At the DFT-HSE06 level, the (110) surface of Pb4Se3Te (P4/mmm) (15.5 Å film) shows an electron affinity of 3.70 eV.
At the DFT-PBEsol level, a NaSr3Sb2H(100) slab (Immm) (t_film = 9.4 Å) shows an electron affinity of 2.29 eV.
According to HISS, a (110) slab of RbK4F5 (~11 Å thick ({321} of the parent cubic lattice), outermost K replaced by Tl) has an electron affinity of 1.06 eV.
According to sX-LDA, a MgPbSe2(11-20) slab (R3m) (t_film = 10.0 Å) has an electron affinity of 3.30 eV.
At the HISS level, a KInO2(11-20) slab (P63/mmc) (t_film = 5.0 Å) shows an electron affinity of 1.82 eV.
According to DFT-PBEsol, a TlSe-type thallium indium telluride(101) slab (t_film = 10.8 Å) has an electron affinity of 4.14 eV.
According to r²SCAN+rVV10, the (010) surface of Ca2CdSb2 (Pnma) (9.2 Å film) has an electron affinity of 3.29 eV.
At the DFT (LDA) level, a sheet of AsO2 (Pnma) (1 layer) shows an electron affinity of 5.01 eV.
At the DFT (LDA) level, a HgZn3S4(11-20) slab (P3m1) (t_film = 3.9 Å) shows an electron affinity of 3.74 eV.
According to EV93, a 2D form of Sn2PtS5Se (remark: doubtful) has an electron affinity of 4.21 eV.
At the HSE03 level, the (100) surface of Rb2KOCl (Cmcm) (4.1 Å film) shows an electron affinity of 0.90 eV.
At the GAM level, a Tl2Pb2Se3(110) slab (C2/m) (t_film = 12.4 Å) shows an electron affinity of 3.39 eV.
According to WC, a germanium(IV) sulfide(100) slab (Fdd2) (t_film = 9.2 Å) has an electron affinity of 3.80 eV.
At the HSE06+D3(BJ) level, a 2D form of uranyl difluoride (R-3m) (4 layers thick) shows an electron affinity of 5.26 eV.
At the HISS level, a BaAgBiSe3(010) slab (P21/m) (t_film = 8.5 Å) shows an electron affinity of 3.23 eV.
According to DFT (LDA), a 2D form of Ga3SeS2 (Cm) (2 layers thick) (remark: doubtful) has an electron affinity of 4.12 eV.
According to HLE17, a 2D form of ZrSnS4 (Pmc21) (2 layers thick) has an electron affinity of 7.52 eV.
According to DFT-HSE06, the (001) surface of GaTaO4 (C2/m) (19.1 Å film) has an electron affinity of 2.68 eV.
At the HSEsol level, a CdZn4Se4Te(100) slab (Imm2) (t_film = 8.2 Å) shows an electron affinity of 3.65 eV.
At the DFT-PBEsol level, a Cs2HgF4(001) slab (I4/mmm) (t_film = 14.2 Å) shows an electron affinity of 2.88 eV.
According to PBEsol+D3(BJ), a RbNaHg2Br6(11-20) slab (R-3) (t_film = 10.7 Å) has an electron affinity of 3.98 eV.
According to DFT-PBEsol, an In2Al3P3As2(100) slab (Imm2) (t_film = 8.1 Å) has an electron affinity of 4.23 eV.
At the DFT-PBEsol level, a MgCu2SiSe4(100) slab (I-42m) (t_film = 11.3 Å) shows an electron affinity of 4.64 eV.
According to DFT-HSE06, an YGe2NbO6(010) slab (Amm2) (t_film = 12.4 Å) has an electron affinity of 2.95 eV.
According to DFT (LDA), a calcium silicon nitride(110) slab (I-42d) (t_film = 5.5 Å) has an electron affinity of 1.71 eV.
At the DFT-PBEsol level, a strontium titanium oxide(11-20) slab (R-3) (t_film = 8.0 Å) shows an electron affinity of 2.41 eV. In the lab, SrTiO3 (Pm-3m) shows an electron affinity of 3.9 eV.
According to DFT (LDA), a rubidium iodate(100) slab (Pmn21) (t_film = 12.6 Å) has an electron affinity of 2.91 eV.
At the MS-B86bl level, an InGaPSb(010) slab (Cm) (t_film = 10.6 Å) shows an electron affinity of 3.90 eV.
According to MGGAC, a KBaSb(110) slab (F-43m) (t_film = 11.5 Å) has an electron affinity of 1.57 eV.
At the r²SCAN+D3(BJ) level, a 2D form of InGaSe2 (P3m1) (3 layers thick) (remark: doubtful) shows an electron affinity of 4.26 eV.
According to BEEF-vdW, a sigma-nickel diphosphate(010) slab (t_film = 4.9 Å) (remark: not the ground state) has an electron affinity of 6.37 eV.
According to DFT-HSE06, a Pb5S4Se(110) slab (I4/m) (t_film = 13.3 Å) has an electron affinity of 3.16 eV.